Simulation summary

Cd5Hg2STe6 [Cm], (001) biaxial strain, ε∥ = +2.4%, ε⊥ = 0 by PET-MAD-S 1.6+D3(BJ) (machine-learned potential) => energy relative to the unstrained cell 10.41 meV/atom, mean in-plane stress, positive in tension 2.002 GPa
PtAuAg10 [Cm], -0.8% uniaxial strain along [010] by EAM (force field) => energy relative to the unstrained cell 0.514 meV/atom, uniaxial stress, positive in tension -1.226 GPa
Sc2ZnSb4 [P-4m2], under biaxial strain of -0.8% in the (001) plane by r2SCAN (remark: doubtful) => energy relative to the unstrained cell 1.418 meV/atom
CoNiSi2 [Pmc2_1], under biaxial strain of -0.5% in the (001) plane by GFN1-xTB (tight binding) => energy relative to the unstrained cell 0.294 meV/atom, mean in-plane stress, positive in tension -0.782 GPa
TiRh7 [Fm-3m], -1% biaxial strain in the (110) plane by SevenNet-l3i5 (machine-learned potential) => energy relative to the unstrained cell 3.794 meV/atom, mean in-plane stress, positive in tension -4.287 GPa
WIr5 [Amm2], -1.2% biaxial strain in the (100) plane by PET-MAD-S 1.6 (machine-learned potential) => energy relative to the unstrained cell 7.327 meV/atom, mean in-plane stress, positive in tension -7.016 GPa
MnPd5As [P4/mmm], -3% biaxial strain in the (001) plane, other dimensions held by PET-OMat-S (machine-learned potential) (remark: not the ground state) => energy relative to the unstrained cell 30.62 meV/atom, mean in-plane stress, positive in tension -11.20 GPa
layered perovskite Ca3Ti2O7, under biaxial strain of +1.5% in the (001) plane by r2SCAN => energy relative to the unstrained cell 4.302 meV/atom, mean in-plane stress, positive in tension 3.970 GPa